First-principles data

Crystal, Space group, Functional, Remark, ΔEf [eV atom⁻¹]
Cr2Ni3Pt3, No. 69, PBEsol, -, -0.1
CaY2Pt3, No. 123, PBEsol, -, -1.1
Pd2CuIn, No. 139, PBEsol, -, -0.4
K2H2S, No. 15, PBEsol+SOC, -, -0.7
AgCuCdGeSe4, I-4, PET-OMAD-S+D3(BJ) (machine-learned potential), -, -0.2
Zr2TaNb5O12, No. 1, WC, doubtful: it includes the strain energy of another functional's geometry, -2.7
Mg2NiAg, No. 225, BEEF-vdW, -, -0.2
In2Ga2AlP5, No. 160, PBEsol, -, -0.3
Ba2MnO3, No. 71, HSE06, -, -2.3
zircon scandium vanadate, -, SCAN+rVV10, -, -3.2
Ti3Zr3Au2, No. 155, PET-MAD-S 1.6 (machine-learned potential), -, -0.3
Cu2MnSiS3Te, No. 8, HSE06, not the ground state, -0.6